crystal; symmetry; theory; result
hexagonal ThNi5; P6/mmm; r2SCAN meta-GGA; "Drude plasma frequency 3.69 eV; root-mean-square Fermi velocity 3.00 ×10⁵ m/s; interconnect figure of merit ρλ 12.2 ×10⁻¹⁶ Ω m²; ħω_p,min 3.44 eV; largest intraband plasma frequency 4.15 eV; product of resistivity and electron mean free path along the most favourable axis 9.55 ×10⁻¹⁶ Ω m²"
monoclinic Ta2VMo6; C2/m; r2SCAN meta-GGA; "Drude plasma frequency 6.00 eV; root-mean-square Fermi velocity 6.95 ×10⁵ m/s; interconnect figure of merit ρλ 10.2 ×10⁻¹⁶ Ω m²; ħω_p,min 5.75 eV; largest intraband plasma frequency 6.43 eV; product of resistivity and electron mean free path along the most favourable axis 9.01 ×10⁻¹⁶ Ω m²"
monoclinic Pd6PtAg2; C2/m; r2SCAN meta-GGA; "Drude plasma frequency 4.52 eV; root-mean-square Fermi velocity 3.23 ×10⁵ m/s; interconnect figure of merit ρλ 10.3 ×10⁻¹⁶ Ω m²; ħω_p,min 4.22 eV; largest intraband plasma frequency 4.80 eV; product of resistivity and electron mean free path along the most favourable axis 9.51 ×10⁻¹⁶ Ω m²"
orthorhombic Cu3As; Pmmn; r2SCAN meta-GGA; "Drude plasma frequency 3.63 eV; root-mean-square Fermi velocity 5.89 ×10⁵ m/s; interconnect figure of merit ρλ 23.1 ×10⁻¹⁶ Ω m²; ħω_p,min 3.19 eV; largest intraband plasma frequency 4.00 eV; product of resistivity and electron mean free path along the most favourable axis 18.9 ×10⁻¹⁶ Ω m²"
monoclinic Ba2Pd6GaGe; C2/m; r2SCAN meta-GGA; "Drude plasma frequency 2.98 eV; root-mean-square Fermi velocity 4.37 ×10⁵ m/s; interconnect figure of merit ρλ 27.2 ×10⁻¹⁶ Ω m²; ħω_p,min 2.69 eV; largest intraband plasma frequency 3.28 eV; product of resistivity and electron mean free path along the most favourable axis 22.8 ×10⁻¹⁶ Ω m²"
tetragonal Hf2Ni3Zn; P4mm; r2SCAN meta-GGA; "Drude plasma frequency 3.52 eV; root-mean-square Fermi velocity 4.17 ×10⁵ m/s; interconnect figure of merit ρλ 17.1 ×10⁻¹⁶ Ω m²; ħω_p,min 2.56 eV; largest intraband plasma frequency 3.92 eV; product of resistivity and electron mean free path along the most favourable axis 13.8 ×10⁻¹⁶ Ω m²"
cubic La4AuAl12; Im-3m; r2SCAN meta-GGA; "Drude plasma frequency 3.46 eV; root-mean-square Fermi velocity 5.27 ×10⁵ m/s; interconnect figure of merit ρλ 23.2 ×10⁻¹⁶ Ω m²"
monoclinic Ba3Cu2Sn4; C2/m; r2SCAN meta-GGA; "Drude plasma frequency 2.64 eV; root-mean-square Fermi velocity 3.70 ×10⁵ m/s; interconnect figure of merit ρλ 31.3 ×10⁻¹⁶ Ω m²; ħω_p,min 1.38 eV; largest intraband plasma frequency 3.12 eV; product of resistivity and electron mean free path along the most favourable axis 23.3 ×10⁻¹⁶ Ω m²"